First-principles data

HSE06+D3(BJ) predicts that selenium substituting for sulfur (site 5 of 8) in WNb₂TaS₈ (#160) (site fraction 1/24) (remark: doubtful: the cell isn't fully relaxed) has a ΔE_sub of 0.56 eV. LAK gives Cu₂Ag₄Fr₂Te₃S (#8) (remark: doubtful: it includes the strain energy of another functional's geometry) a FrAg₂CuTe₂–FrAg₂CuS₂ mixing energy (C2/m endmembers as reference) of 4.980 meV per atom. HSE06 predicts that a neutral P vacancy (site 2 of 3) in Ga8P3As5 (R3m) (48-atom cell) has a theoretical largest gap near E_F of 0.339 eV and a theoretical energy separation between the highest filled and lowest empty states of 0.000 eV. PBEsol gives the (10-10) surface of Ge2Si (P-3m1) (3.4 Å film, hydrogen-capped) a theoretical minimum direct band gap of 2.214 eV. HSE06 predicts that Mg₂CaAsSb (#156) has a theoretical largest gap near E_F of 1.565 eV and a theoretical energy separation between the highest filled and lowest empty states of 1.565 eV. r2SCAN+rVV10 gives Pt4SSe4Te3 (Pm) a unit cell dimension a of 6.632 Å, a cell parameter along the b axis of 3.843 Å and a c of 10.40 Å. HSE06 predicts that a neutral cadmium antisite on the tellurium site (site 2 of 4) in ordered CdS₀.₅Te₀.₅ (#160) (48-site supercell) (remark: doubtful: the moment doesn't fit the electron count, so bands are partly filled on this k-mesh) has a theoretical energy separation between the highest filled and lowest empty states of 0.000 eV, a total spin moment per cell of 1.5 μB and a maximum local spin moment of 0.163 μB. optB86b-vdW predicts that an AcHO₂(100) slab (#4) (film thickness 12.7 Å) has an ionization potential (IP) of 4.63 eV. LDA gives a Mg₃Si₂(100) slab (#96) (film thickness 7.8 Å) (remark: doubtful: it includes the strain energy of another functional's geometry) a specific surface energy of 0.77 J/m^2. HISS predicts that PdAg₅Pt₂Mg₄ (#8) has a theoretical energy band gap of 0.00 eV. MACE-MPA-0 (machine-learned potential) gives a TiZr₂N(100) slab (#71) (film thickness 8.2 Å) a specific surface energy of 1.95 J/m^2. OFR2 predicts that gallium substituting for aluminum in Al₂Zn₂Y (#139) (site fraction 1/10) has a D(E) averaged from about 0.4 eV below to about 0.4 eV above E_F of 0.273 states/eV per atom. r2SCAN+D3(BJ) gives NbSn2Te2S2Se2 (Cm) a calculated density of 5.469 g/cc, a mean nearest-neighbour (NN) spacing of 2.616 Å, a unit cell dimension a of 14.20 Å, a cell parameter along the b axis of 3.792 Å, a c of 9.443 Å and an angle between the a and c axes of the conventional cell of 105.4 degrees. HSE06 predicts that the (100) surface of CaMg5Ag2 (Immm) (5.4 Å film) has a WF of 3.49 eV. TASK gives lead substituting for lutetium in LuLiC₂O₆ (#148) (site fraction 1/4) a total spin moment per cell of 0.997 μB and a maximum local spin moment of 0.238 μB. HSE06 gives the (11-20) surface of CuBiS2 (R-3m) (6.3 Å film) a theoretical minimum direct band gap of 1.158 eV. Experimentally, bulk CuBiS2 (Pnma) has a band gap of 1.65 eV.